{"compound": "barium zinc antimonide (Ba2ZnSb2)", "space_group": "Ibam, #72", "system": "(110) face, outermost layer Ba, subsurface Sb, from the bulk band edges", "method": "r2SCAN+rVV10", "electron affinity [eV]": 2.06}
{"compound": "MgCdZn2S4", "space_group": "I-42m", "system": "(001) surface, ending in half a plane of Zn over 2 S, from the bulk band edges", "method": "HSE06 hybrid DFT", "electron affinity [eV]": 3.36}